DFT results

## a-InGaZnO (In:Ga:Zn = 3:2:1), Zn atom (neighbours O at 1.95, 1.97, 1.98 and 2.03 Å; H at 1.67 Å; nearest metal In at 3.04 Å; 1.67 Å from the defect) at interstitial H (charge 0; as H on metal; nearest metals Zn at 1.7 Å, Zn at 2.3 Å, Ga at 2.9 Å, Ga at 3.2 Å and Ga at 3.3 Å)
LAK on r2SCAN geometries results
remark: a learned potential made the glass; the structure isn't a minimum in HSE06; this form is never the stable one in HSE06
integrated s spin density within the atom's PAW sphere: -0.006 electrons
n_p↑ − n_p↓ within the atomic PAW sphere: 0.003 electrons
d-projected spin population within the atomic PAW sphere: 0.127 electrons

## orthorhombic YNiGe (Pnma, No. 62), after r2SCAN structural relaxation, unit cell with b < a < c
PBEsol + Boltzmann transport with a constant mean free path results
remark: the same calculation in r2SCAN missed its lab check
ordinary Hall coefficient R_0 at 295 K in a weak field parallel to a (negative for electron-like carriers): 4.24 ×10⁻¹⁰ m³/C
ordinary low-field Hall coefficient R_H for B ∥ b at 295 K (negative for electrons): 0.030 ×10⁻¹⁰ m³/C
weak-field ordinary Hall constant at 295 K for a c-axis field (positive if hole-like): 2.62 ×10⁻¹⁰ m³/C
orientationally averaged weak-field ordinary Hall coefficient at 295 K: 2.30 ×10⁻¹⁰ m³/C

## amorphous InGaZnO4 (cooled at 270 K/ps), Zn atom (bonded to 4 O at 1.89 to 2.12 Å), defect-free, quenched sample 1
HSE06 on r2SCAN geometries results
remark: such values missed their lab check; a learned potential made the glass
⁶⁷Zn quadrupolar coupling constant C_Q: 26.3 MHz

## gas-phase reaction GaH2(OtBu) → GaH2 + OtBu
CCSD(T)//PBE0-D3(BJ) results
remark: not checked against measurements
ΔH_diss(298 K) of the bond: 410.6 kJ mol⁻¹

## reaction Ir(MeCp)(chd)* + O* → Ir(cyclo[CH2CHCHCHCHCH])(MeCp)* + OH* on Ir(111), chd: 1,3-cyclohexadiene
optB88-vdW//rev-vdW-DF2 results
remark: this method puts whole depositions too far uphill
ΔE_r (each adsorbed species calculated separately): -2.35 eV

## 5-cation-layer free-standing (111) slab of cubic P-43m ZrO2, in-plane lattice relaxed, with areas as cut, bare, held to its symmetry
r2SCAN on r2SCAN+rVV10 geometries results
remark: not checked against measurements
E_rel of the parent crystal (reference: bulk monoclinic P21/c): 112.2 meV per cation

## RhF3 on Rh(111)
optB88-vdW//rev-vdW-DF2 results
remark: the same calculation in rev-vdW-DF2 missed its lab check on binding energies; some starts fell apart, so it may be short-lived
adsorption Gibbs free energy ΔG_ads(T, p) at T = 200 °C and p = 10 Pa, harmonic approximation: -2.36 eV
adsorption Gibbs free energy ΔG_ads(T, p) at T = 300 °C and p = 10 Pa, harmonic approximation: -2.08 eV
adsorption Gibbs free energy ΔG_ads(T, p) at T = 400 °C and p = 10 Pa, harmonic approximation: -1.81 eV

## bixbyite In2O3 (Ia-3), Na on In's site, C2-symmetric In site, neutral, 1e20 defects/cm³
HSE06 (partly with r2SCAN force constants) + T-matrix and Boltzmann transport results
remark: the same calculation in r2SCAN missed its lab check
κ_L (300 K, boundary MFP 20 nm): 3.32 W m-1 K-1
κ_L (300 K, boundary MFP 100 nm): 5.21 W m-1 K-1
κ_L (300 K, boundary MFP 1000 nm): 8.48 W m-1 K-1

## CCHCHC(C)C adsorbed on Ru(10-15)
RPBE//rev-vdW-DF2 results
remark: the same calculation in rev-vdW-DF2 missed its lab check
formation energy w.r.t. CH4(g) + H2(g): 8.47 eV

## reaction Mo(Cp)* + H* → Mo* + CpH* on Mo/Si-terminated tetragonal MoSi2(110)
r2SCAN+rVV10//rev-vdW-DF2 results
remark: this method puts whole depositions too far uphill
ΔE_r (each adsorbed species calculated separately): 1.46 eV

## isolated neutral K–Ta atom pair, spin treatment: unrestricted, state: lowest found
scalar-relativistic r2SCAN results
net number of unpaired spins at a separation of 2.2 Å: 4
net number of unpaired spins at a separation of 2.4 Å: 4
net number of unpaired spins at a separation of 2.6 Å: 4
net number of unpaired spins at a separation of 2.8 Å: 4

## bare Cu(111), Cl atom (bonded to 3 Cu of the surface) of reacted Si2Cl6 (split into Cl5Si2 (on Cu) and Cl (on Cu)), coverage 1.14 per nm²
r2SCAN ΔSCF on r2SCAN+rVV10 geometries results
remark: its lab check passed, but had no case like this; other products may be lower
Cl 2p3/2 binding energy (referenced to the Fermi level, calibrated to one measured line): 198.29 eV